* 4H-SiC, complex formed by a substitutional S impurity at the C site and a substitutional S impurity at the C site (S_C–S_C), 4H polytype, charge +1, spin 1/2, on the hexagonal site of C and the quasi-cubic site of C, about Cs symmetry, nucleus: Si with 4 C at 1.88 to 1.89 Å, 2.73 Å from the atom with the most spin, mean of 2 alike: PBEsol on HSE06 geometries net spin on the atom (in its Voronoi cell) 0.045 electrons
* HfO2 (Pca21), Al on Hf's site next to Ti on Hf's site, charge 0, spin 1/2, about C1 symmetry, nucleus: Hf with 7 O at 2.02 to 2.26 Å, 2.23 Å from the atom with the most spin: PBEsol on HSE06 geometries (remark: a lower, rearranged state exists; the electron may be partly the host's own) net spin on the atom (in its Voronoi cell) -0.005 electrons